First-principles data

Ba2Pd6SiAs (R-3m), neutral Pd vacancy, 30-atom cell, from the pure elements by HSE06 hybrid DFT (remark: doubtful: it includes the strain energy of another functional's geometry) => defect formation energy 1.1 eV
HfRhAs (Pnma), neutral B interstitial, 24-atom cell, from the pure elements by mBEEF (remark: doubtful: it includes the strain energy of another functional's geometry) => defect formation energy 2.5 eV